Computed values

According to r2SCAN's bands fitted to HSE06's (with spin-orbit coupling), In5As3Se3 (space group Pmm2) has a SOC-included HSE06 gap of the input bands of 0.85 eV. According to r2SCAN's bands fitted to HSE06's (with spin-orbit coupling), Br5Ca4Sb (space group I41/amd) (temperature: 300, bands: hse06, carriers: holes, doping: 19) has a SOC-included HSE06 gap of the input bands of 2.58 eV. According to r2SCAN's bands fitted to HSE06's (with spin-orbit coupling), BaKO6WY (space group F-43m) (temperature: 900, bands: hse06, carriers: electrons, doping: 19) has a SOC-included HSE06 gap of the input bands of 3.93 eV. According to r2SCAN's bands fitted to HSE06's (with spin-orbit coupling), TiPdPb (space group F-43m) (temperature: 600, bands: hse06, carriers: electrons, doping: 19) has a SOC-included HSE06 gap of the input bands of 0.57 eV. At the r2SCAN's bands fitted to HSE06's (with spin-orbit coupling) level, NaCl-type MgTe (temperature: 900, bands: hse06, carriers: electrons, doping: 19) shows a SOC-included HSE06 gap of the input bands of 0.77 eV. At the r2SCAN's bands fitted to HSE06's (with spin-orbit coupling) level, AgScSe2 (space group R-3m) (temperature: 300, bands: hse06, carriers: holes, doping: 19) shows a SOC-included HSE06 gap of the input bands of 1.80 eV. At the r2SCAN's bands fitted to HSE06's (with spin-orbit coupling) level, As2MgZn2 (space group P-3m1) (temperature: 300, bands: hse06, carriers: electrons, doping: 19) shows a SOC-included HSE06 gap of the input bands of 0.58 eV. At the r2SCAN's bands fitted to HSE06's (with spin-orbit coupling) level, Cd2ZnAs6 (space group F222) (temperature: 900, bands: hse06, carriers: holes, doping: 19) shows a SOC-included HSE06 gap of the input bands of 0.96 eV. At the r2SCAN's bands fitted to HSE06's (with spin-orbit coupling) level, CuCdAuSiTe4 (space group I-4) (temperature: 600, bands: hse06, carriers: electrons, doping: 19) shows a SOC-included HSE06 gap of the input bands of 1.03 eV. According to r2SCAN's bands fitted to HSE06's (with spin-orbit coupling), Al2GeS (space group I-42d) has a SOC-included HSE06 gap of the input bands of 1.75 eV. According to r2SCAN's bands fitted to HSE06's (with spin-orbit coupling), GeSn2Te3 (space group P3m1) (temperature: 600, bands: hse06, carriers: electrons, doping: 19) has a SOC-included HSE06 gap of the input bands of 0.35 eV. According to r2SCAN's bands fitted to HSE06's (with spin-orbit coupling), BaO6RbWY (space group F-43m) (temperature: 900, bands: hse06, carriers: electrons, doping: 19) has a SOC-included HSE06 gap of the input bands of 3.92 eV. According to r2SCAN's bands fitted to HSE06's (with spin-orbit coupling), Ag2PdO2 (space group Immm) (temperature: 300, bands: hse06, carriers: electrons, doping: 19) has a SOC-included HSE06 gap of the input bands of 1.10 eV. At the r2SCAN's bands fitted to HSE06's (with spin-orbit coupling) level, Ag2CdGeS4 (space group Pna21) shows a SOC-included HSE06 gap of the input bands of 2.00 eV. According to r2SCAN's bands fitted to HSE06's (with spin-orbit coupling), KAg3Sn4Ge3Si3As12 (space group R3) (temperature: 300, bands: hse06, carriers: holes, doping: 19) has a SOC-included HSE06 gap of the input bands of 0.50 eV. According to r2SCAN's bands fitted to HSE06's (with spin-orbit coupling), SbSn2Te2 (space group R3m) (temperature: 300, bands: hse06, carriers: electrons, doping: 19) has a SOC-included HSE06 gap of the input bands of 0.09 eV. According to r2SCAN's bands fitted to HSE06's (with spin-orbit coupling), Zn2Sn3Te5 (space group R3m) (temperature: 600, bands: hse06, carriers: electrons, doping: 19) has a SOC-included HSE06 gap of the input bands of 0.43 eV. According to r2SCAN's bands fitted to HSE06's (with spin-orbit coupling), Ga2MoO6 (space group P42/mnm) has a SOC-included HSE06 gap of the input bands of 2.00 eV. According to r2SCAN's bands fitted to HSE06's (with spin-orbit coupling), CuHfInS3 (space group Cmcm) (temperature: 900, bands: hse06, carriers: electrons, doping: 19) has a SOC-included HSE06 gap of the input bands of 1.46 eV. At the r2SCAN's bands fitted to HSE06's (with spin-orbit coupling) level, CuGaSnTe4 (space group I-4) (temperature: 600, bands: hse06, carriers: electrons, doping: 19) shows a SOC-included HSE06 gap of the input bands of 0.83 eV. According to r2SCAN's bands fitted to HSE06's (with spin-orbit coupling), GaNaTe3 (space group Pnma) (temperature: 600, bands: hse06, carriers: electrons, doping: 19) has a SOC-included HSE06 gap of the input bands of 1.29 eV. At the r2SCAN's bands fitted to HSE06's (with spin-orbit coupling) level, chalcopyrite BCuSe2 (temperature: 900, bands: hse06, carriers: electrons, doping: 19) shows a SOC-included HSE06 gap of the input bands of 2.35 eV. According to r2SCAN's bands fitted to HSE06's (with spin-orbit coupling), ordered Sn0.5Ge0.5Se0.5S0.5 (space group P21/m) has a SOC-included HSE06 gap of the input bands of 1.24 eV. According to r2SCAN's bands fitted to HSE06's (with spin-orbit coupling), Y2Sc2Te3Se2S2 (space group P-1) (temperature: 600, bands: hse06, carriers: holes, doping: 19) has a SOC-included HSE06 gap of the input bands of 0.66 eV. According to r2SCAN's bands fitted to HSE06's (with spin-orbit coupling), As2PtSr3 (space group R-3c) (temperature: 600, bands: hse06, carriers: electrons, doping: 19) has a SOC-included HSE06 gap of the input bands of 1.69 eV. At the r2SCAN's bands fitted to HSE06's (with spin-orbit coupling) level, ordered MgSnAs0.5P1.5 (space group C2) shows a SOC-included HSE06 gap of the input bands of 1.89 eV. According to r2SCAN's bands fitted to HSE06's (with spin-orbit coupling), rock-salt LaP (space group Fm-3m) (temperature: 900, bands: hse06, carriers: electrons, doping: 19) has a SOC-included HSE06 gap of the input bands of 0.11 eV. According to r2SCAN's bands fitted to HSE06's (with spin-orbit coupling), Ag2AlBSe4 (space group I-4) has a SOC-included HSE06 gap of the input bands of 2.35 eV. At the r2SCAN's bands fitted to HSE06's (with spin-orbit coupling) level, Cu3SbTe3W (space group R3m) (temperature: 900, bands: hse06, carriers: electrons, doping: 19) shows a SOC-included HSE06 gap of the input bands of 0.78 eV. According to r2SCAN's bands fitted to HSE06's (with spin-orbit coupling), PdSSe (space group P212121) (temperature: 300, bands: hse06, carriers: electrons, doping: 19) has a SOC-included HSE06 gap of the input bands of 0.83 eV. According to r2SCAN's bands fitted to HSE06's (with spin-orbit coupling), LaAsSe (space group Pnma) (temperature: 600, bands: hse06, carriers: holes, doping: 19) has a SOC-included HSE06 gap of the input bands of 0.91 eV. At the r2SCAN's bands fitted to HSE06's (with spin-orbit coupling) level, PbSe2Sn2Te (space group Pnma) (temperature: 600, bands: hse06, carriers: electrons, doping: 19) shows a SOC-included HSE06 gap of the input bands of 0.62 eV.